Simulation summary

Crystal; Symmetry; System; Method; Remark; Isotropic ¹¹B hyperfine coupling constant [MHz]; Axial part b of the boron-11 hyperfine tensor (where A∥ = a + 2b) [MHz]
BN; F-43m; vacancy of B next to interstitial H, charge +1, spin 3/2, about C3v symmetry, nucleus: B with 4 N at 1.53 to 1.57 Å, 1.53 Å from the atom with the most spin, mean of 3 alike; DFT-HSE06; "a state with opposed spins is lower; not HSE06's ground state; in a test radical the isotropic part was over 25% off the all-electron value"; -7.47; 1.08